Crystal, Space group, Case, Functional, Remark, ΔEf [eV]
GeCr₂VSe₆, R3, "neutral vanadium vacancy (Vac_V), relative to the pure elements, supercell of 40 atoms", DFT (PBEsol), -, 2.26
ordered GaP₀.₃₇₅As₀.₆₂₅, Cm, "neutral Ga vacancy (V_Ga) (site 6 of 8), relative to the pure elements, supercell of 32 atoms", r2SCAN meta-GGA, doubtful, 3.54
Ta3WTi2C6, P-1, "neutral Ta vacancy (site 1 of 2), 24-atom cell, from the pure elements", PET-OMAD-S (machine-learned potential), -, 5.49
ordered In₀.₂Ga₀.₈P, R3m, "neutral P vacancy (V_P) (site 5 of 5), relative to the pure elements, supercell of 30 atoms", DFT (PBEsol), -, 3.11
W₇Ti, Im-3m, "neutral W vacancy (V_W) (next to 2 Ti and 6 W), W-rich limit, 32-atom supercell", optB88-vdW, doubtful: it includes the strain energy of another functional's geometry, 3.58
Ti₂SbTe₂, R-3m, "neutral Te vacancy (V_Te), relative to the pure elements, supercell of 35 atoms", HSE06+D3(BJ), doubtful: it includes the strain energy of another functional's geometry, 3.44
MgCd3Te4, I-42m, "neutral Te vacancy, 32-atom cell, from the pure elements", r2SCAN meta-GGA, -, 3.15
Engel's salt (KMgH₉C₂O₁₀), -, "neutral H vacancy (V_H) (site 4 of 5), relative to the pure elements, supercell of 46 atoms", r2SCAN+D3(BJ)-ATM, doubtful: it includes the strain energy of another functional's geometry, 3.20
VFe4Al3, P4/mmm, "neutral Fe vacancy (8-fold site), 32-atom cell, from the pure elements", BEEF-vdW, doubtful: it includes the strain energy of another functional's geometry, 1.19
Ga₂Sc₆O, Fm-3m, "neutral N interstitial (Nᵢ), relative to the pure elements, supercell of 36 atoms", PET-MAD-S 1.6 (machine-learned potential), -, -5.37
ordered Hg₀.₃₇₅Zn₀.₆₂₅S₀.₁₂₅Se₀.₈₇₅, Pm, "neutral Li interstitial (Liᵢ), relative to the pure elements, supercell of 32 atoms", AM05, doubtful: it includes the strain energy of another functional's geometry, -0.33
IrBaNaH₆, F-43m, "neutral Ba vacancy (V_Ba), relative to the pure elements, supercell of 72 atoms", DFT-LDA, doubtful: it includes the strain energy of another functional's geometry, 8.55
ordered Zr₀.₂Ti₀.₈S₂, P-3m1, "neutral O interstitial (Oᵢ), relative to the pure elements, supercell of 45 atoms", r2SCAN+D3(BJ), -, -0.91
Pd₇Te, Fm-3m, "neutral Pd vacancy (V_Pd) (next to 12 Pd), Te-rich limit, 32-atom supercell", r2SCAN meta-GGA, -, 1.18
Sn₂CuPt₉, P4/mmm, "neutral O interstitial (Oᵢ), relative to the pure elements, supercell of 24 atoms", r2SCAN meta-GGA, -, 1.51
Bi₂In₅Te, Fmm2, "neutral Bi vacancy (V_Bi), relative to the pure elements, supercell of 32 atoms", r2SCAN meta-GGA, -, 0.61